DFT-r2SCAN gives AgScV₂O₇ [C2, no. 5] a density of states effective mass for electrons of 5.1 mₑ, a NC (300 K) of 2.9e+20 per cm³, an energy separation to the next conduction band of 0.05 eV, a valence-band hole effective mass of 3.1 mₑ, a density-of-states mass md* for holes of 3.1 mₑ and a hole effective density of states (Nv) at 300 K of 1.3e+20 per cm³.